{"compound": "Ca1 O6 Pb1 Sn2", "space_group": "#123", "system": "at 5 GPa", "method": "DFT-PBEsol", "relative change in volume ΔV/V0 [%]": -2.826}